Computed values

Crystal & Space group & Case & Functional & Remark & Result \\
\hline
Hf(NEtMe)4 adsorbed on amorphous SiO2 with 2.1 OSiMe3 and 2.1 OH per nm² & - & coverage 0.69 per nm², intact & r2SCAN+rVV10 & one small patch, and a learned potential made the glass; the surface is metastable, as it has a lower form & net QTAIM charge of the adsorbate 0.02 e; adsorption-induced vacuum level shift 0.17 eV \\
orthorhombic Hf0.5Zr0.5O2 between TiN(111) electrodes with 5.6 more O per nm² & - & O atom (bonded to 1 Hf at 2.03 Å and 3 Ti at 2.12 to 2.15 Å; 3.1 Å from the defect's centre; 1.2 Å outside the electrode's outer plane that the polarization points towards) at Al on Hf's site (3.1 Å into the orthorhombic Hf0.5Zr0.5O2 from the electrode's outer plane that the polarization points towards) in a stack & PBEsol ΔSCF on r2SCAN geometries & atoms' shifts narrowly missed their lab check; one small model of the interface; the oxide has a head-to-head domain wall; the shift's zero is unsure by a few tenths of an eV & core-level O 1s binding-energy shift (relative to the mean line 3 to 5.5 Å from the metal in the orthorhombic Hf0.5Zr0.5O2 without the defect) -0.31 eV; initial-state part of the O 1s shift (relative to the mean line 3 to 5.5 Å from the metal in the orthorhombic Hf0.5Zr0.5O2 without the defect) 0.04 eV; final-state (screening) part of the O 1s shift (relative to the mean line 3 to 5.5 Å from the metal in the orthorhombic Hf0.5Zr0.5O2 without the defect) -0.35 eV \\
SrSnO3 with the perovskite structure & - & (001) film at +1% biaxial strain, space group Pnma, pseudocubic axes a ≤ b, single domain at 0 K and fixed strain & LDA & not checked against measurements & average static dielectric constant 16.5; static out-of-plane permittivity 16.4; static dielectric constant along a 16.5; b-axis static dielectric constant 16.5; static permittivity εc 16.4 \\
Zn2SnO4 & P4122 & interstitial Cl & HSE06 & a lower state may be missing; a charge may not be stable; a further charge may be stable; this method missed its lab check & max. stable charge state q 1 e \\